Computed values

Q: What does DFT-r2SCAN give for Hf3NbC2N2 (R-3m)?
A: The mean atoms-in-molecules (AIM) charge on Hf is 2.08 e, the mean atoms-in-molecules (AIM) charge on Nb is 1.81 e, the mean atoms-in-molecules (AIM) charge on C is -2.05 e and the mean atoms-in-molecules (AIM) charge on N is -1.97 e.

Task: estimate the DFT-r2SCAN result for Cr3Ni2Rh3 (No. 71).
Answer: mean atoms-in-molecules (AIM) charge on Cr 0.85 e, mean atoms-in-molecules (AIM) charge on Ni -0.19 e and mean atoms-in-molecules (AIM) charge on Rh -0.72 e

Q: What does DFT-r2SCAN give for Mo4V4W (No. 139)?
A: The mean atoms-in-molecules (AIM) charge on V is 0.60 e, the mean atoms-in-molecules (AIM) charge on W is -0.83 e and the mean atoms-in-molecules (AIM) charge on Mo is -0.39 e.

Task: estimate the DFT-r2SCAN result for Cu3PdSb4Sr2 (No. 115).
Answer: mean atoms-in-molecules (AIM) charge on Sr 1.42 e, mean atoms-in-molecules (AIM) charge on Pd -0.62 e, mean atoms-in-molecules (AIM) charge on Cu -0.15 e and mean atoms-in-molecules (AIM) charge on Sb -0.44 e

Q: What does r²SCAN+rVV10 give for C8H12FeKN8 (No. 15)?
A: The mean atoms-in-molecules (AIM) charge on K is 0.89 e, the mean atoms-in-molecules (AIM) charge on Fe is 1.22 e, the mean atoms-in-molecules (AIM) charge on C is 0.69 e, the mean atoms-in-molecules (AIM) charge on N is -1.38 e and the mean atoms-in-molecules (AIM) charge on H is 0.28 e.

Q: What does r²SCAN+U give for Cl2CuO6Se2Sr2 (No. 14)?
A: The mean atoms-in-molecules (AIM) charge on Sr is 1.68 e, the mean atoms-in-molecules (AIM) charge on Cu is 1.26 e, the mean atoms-in-molecules (AIM) charge on Se is 2.03 e, the mean atoms-in-molecules (AIM) charge on Cl is -0.79 e and the mean atoms-in-molecules (AIM) charge on O is -1.19 e.

Task: estimate the DFT-r2SCAN result for As7Pd12Y2 (No. 147).
Answer: mean atoms-in-molecules (AIM) charge on Y 1.79 e, mean atoms-in-molecules (AIM) charge on Pd -0.19 e and mean atoms-in-molecules (AIM) charge on As -0.19 e

Q: What does DFT-r2SCAN give for Ce2N6TiW (No. 14)?
A: The mean atoms-in-molecules (AIM) charge on Ce is 2.11 e, the mean atoms-in-molecules (AIM) charge on Ti is 2.10 e, the mean atoms-in-molecules (AIM) charge on W is 2.62 e and the mean atoms-in-molecules (AIM) charge on N is -1.49 e.

Q: What does r²SCAN+rVV10 give for C19H11F3FeO4 (No. 2)?
A: The mean atoms-in-molecules (AIM) charge on Fe is 0.95 e, the mean atoms-in-molecules (AIM) charge on H is 0.07 e, the mean atoms-in-molecules (AIM) charge on C is 0.26 e, the mean atoms-in-molecules (AIM) charge on O is -1.18 e and the mean atoms-in-molecules (AIM) charge on F is -0.68 e.

Q: What does DFT-r2SCAN give for PtSn3V12 (No. 47)?
A: The mean atoms-in-molecules (AIM) charge on V is 0.50 e, the mean atoms-in-molecules (AIM) charge on Pt is -2.26 e and the mean atoms-in-molecules (AIM) charge on Sn is -1.25 e.

Q: What does DFT-r2SCAN give for Ag2Mg2Rh (No. 65)?
A: The mean atoms-in-molecules (AIM) charge on Mg is 1.57 e, the mean atoms-in-molecules (AIM) charge on Rh is -1.96 e and the mean atoms-in-molecules (AIM) charge on Ag is -0.59 e.

Task: estimate the DFT-r2SCAN result for GeNTi3 (No. 63).
Answer: mean atoms-in-molecules (AIM) charge on Ti 1.24 e, mean atoms-in-molecules (AIM) charge on Ge -1.81 e and mean atoms-in-molecules (AIM) charge on N -1.92 e

Task: estimate the r²SCAN+rVV10 result for C16H15NOS (No. 1).
Answer: mean atoms-in-molecules (AIM) charge on C 0.08 e, mean atoms-in-molecules (AIM) charge on H 0.05 e, mean atoms-in-molecules (AIM) charge on O -1.20 e, mean atoms-in-molecules (AIM) charge on N -1.06 e and mean atoms-in-molecules (AIM) charge on S 0.26 e

Q: What does r²SCAN+rVV10 give for MgSb3 (No. 25)?
A: The mean atoms-in-molecules (AIM) charge on Mg is 1.55 e and the mean atoms-in-molecules (AIM) charge on Sb is -0.52 e.

Task: estimate the r²SCAN+U result for KMoO(PO4)Cl (P4/nmm).
Answer: mean atoms-in-molecules (AIM) charge on K 0.90 e, mean atoms-in-molecules (AIM) charge on Mo 2.65 e, mean atoms-in-molecules (AIM) charge on P 3.89 e, mean atoms-in-molecules (AIM) charge on O -1.34 e and mean atoms-in-molecules (AIM) charge on Cl -0.75 e

Task: estimate the DFT-r2SCAN result for NiPd9Ti2 (No. 123).
Answer: mean atoms-in-molecules (AIM) charge on Ti 1.60 e, mean atoms-in-molecules (AIM) charge on Ni 0.39 e and mean atoms-in-molecules (AIM) charge on Pd -0.40 e

Q: What does DFT-r2SCAN give for Ag2CaGa6 (No. 71)?
A: The mean atoms-in-molecules (AIM) charge on Ca is 1.42 e, the mean atoms-in-molecules (AIM) charge on Ag is -0.13 e and the mean atoms-in-molecules (AIM) charge on Ga is -0.19 e.

Task: estimate the r²SCAN+rVV10 result for Li2SnSe3 (Cc).
Answer: mean atoms-in-molecules (AIM) charge on Li 0.88 e, mean atoms-in-molecules (AIM) charge on Sn 1.32 e and mean atoms-in-molecules (AIM) charge on Se -1.03 e

Task: estimate the DFT-r2SCAN result for CuGaSe3Zr (No. 63).
Answer: mean atoms-in-molecules (AIM) charge on Cu 0.31 e, mean atoms-in-molecules (AIM) charge on Ga 0.64 e, mean atoms-in-molecules (AIM) charge on Zr 1.99 e and mean atoms-in-molecules (AIM) charge on Se -0.98 e

Q: What does r²SCAN+rVV10 give for Cl8OOs2 (No. 12)?
A: The mean atoms-in-molecules (AIM) charge on Os is 1.83 e, the mean atoms-in-molecules (AIM) charge on O is -0.82 e and the mean atoms-in-molecules (AIM) charge on Cl is -0.35 e.

Q: What does DFT-r2SCAN give for K2CdPdO4 (P2/m)?
A: The mean atoms-in-molecules (AIM) charge on K is 0.82 e, the mean atoms-in-molecules (AIM) charge on Cd is 1.22 e, the mean atoms-in-molecules (AIM) charge on Pd is 1.41 e and the mean atoms-in-molecules (AIM) charge on O is -1.07 e.

Q: What does DFT-r2SCAN give for BiO8Sc2Ta (No. 65)?
A: The mean atoms-in-molecules (AIM) charge on Bi is 2.65 e, the mean atoms-in-molecules (AIM) charge on Sc is 2.15 e, the mean atoms-in-molecules (AIM) charge on Ta is 3.07 e and the mean atoms-in-molecules (AIM) charge on O is -1.25 e.

Task: estimate the DFT-r2SCAN result for HfIrNiRh (No. 47).
Answer: mean atoms-in-molecules (AIM) charge on Hf 1.79 e, mean atoms-in-molecules (AIM) charge on Ni -0.13 e, mean atoms-in-molecules (AIM) charge on Rh -0.63 e and mean atoms-in-molecules (AIM) charge on Ir -1.02 e

Task: estimate the DFT-r2SCAN result for AuFeZr3 (No. 69).
Answer: mean atoms-in-molecules (AIM) charge on Zr 1.17 e, mean atoms-in-molecules (AIM) charge on Fe -1.94 e and mean atoms-in-molecules (AIM) charge on Au -1.55 e

Q: What does r²SCAN+rVV10 give for Na3Ba2USe6 (C2/m)?
A: The mean atoms-in-molecules (AIM) charge on Na is 0.86 e, the mean atoms-in-molecules (AIM) charge on Ba is 1.42 e, the mean atoms-in-molecules (AIM) charge on U is 2.04 e and the mean atoms-in-molecules (AIM) charge on Se is -1.24 e.

Task: estimate the DFT-r2SCAN result for CuGeHo3S7 (No. 173).
Answer: mean atoms-in-molecules (AIM) charge on Ho 1.98 e, mean atoms-in-molecules (AIM) charge on Cu 0.38 e, mean atoms-in-molecules (AIM) charge on Ge 1.44 e and mean atoms-in-molecules (AIM) charge on S -1.11 e

Q: What does r²SCAN+rVV10 give for AlCsRb2Sb2 (No. 72)?
A: The mean atoms-in-molecules (AIM) charge on Cs is 0.66 e, the mean atoms-in-molecules (AIM) charge on Rb is 0.73 e, the mean atoms-in-molecules (AIM) charge on Al is 1.54 e and the mean atoms-in-molecules (AIM) charge on Sb is -1.83 e.

Task: estimate the DFT-r2SCAN result for SnNb(PO4)3 (R3c).
Answer: mean atoms-in-molecules (AIM) charge on Sn 2.84 e, mean atoms-in-molecules (AIM) charge on Nb 3.03 e, mean atoms-in-molecules (AIM) charge on P 3.93 e and mean atoms-in-molecules (AIM) charge on O -1.47 e

Task: estimate the DFT-r2SCAN result for CoIn12La4 (No. 229).
Answer: mean atoms-in-molecules (AIM) charge on La 1.26 e, mean atoms-in-molecules (AIM) charge on Co -0.41 e and mean atoms-in-molecules (AIM) charge on In -0.39 e

Task: estimate the DFT-r2SCAN result for CuRhSe4 (No. 12).
Answer: mean atoms-in-molecules (AIM) charge on Cu 0.44 e, mean atoms-in-molecules (AIM) charge on Rh 0.31 e and mean atoms-in-molecules (AIM) charge on Se -0.19 e

Task: estimate the DFT-r2SCAN result for CaIrSnZn (No. 36).
Answer: mean atoms-in-molecules (AIM) charge on Ca 1.39 e, mean atoms-in-molecules (AIM) charge on Ir -1.53 e, mean atoms-in-molecules (AIM) charge on Zn 0.13 e and mean atoms-in-molecules (AIM) charge on Sn 0.01 e

Task: estimate the DFT-r2SCAN result for C2Nb4Rh (No. 63).
Answer: mean atoms-in-molecules (AIM) charge on Nb 1.36 e, mean atoms-in-molecules (AIM) charge on Rh -1.61 e and mean atoms-in-molecules (AIM) charge on C -1.91 e